IrCo3Si4 in R3
functional: GFN1-xTB (tight binding)
V/N: 12 Å³/atom

GePb3 in P-4m2
functional: PBE
incompressibility: 30 GPa

ScRh3B in Pm-3m
functional: PBE
DOS within ~0.2 eV of EF: 0.667 states/eV per atom
free-carrier plasma energy averaged over all directions: 3.667 eV
direction-averaged ρλ: 12.03 10⁻¹⁶ Ω m²

2H-SiC in P63mc, starting prototype: wurtzite
functional: PBE
energy per atom referenced to the R3m structure: 3.28 meV per atom

zinc-blende SiGe
functional: GFN1-xTB (tight binding)
incompressibility: 76 GPa

Ga2SeS, sheet
functional: PBE
unit cell dimension a: 3.734 angstrom
average nearest-neighbor distance ⟨dNN⟩: 2.438 angstrom
out-of-plane distance between the outermost atoms: 4.748 angstrom

PtPdGeSi in P21/m
functional: r²SCAN
formation enthalpy: -0.5 eV/atom

HgCdSTe in P3m1, uniaxial strain ∥ [11-20]: +0.75%
functional: PBEsol
strain energy Es: 0.157 meV per atom
tension-positive uniaxial stress: 0.280 GPa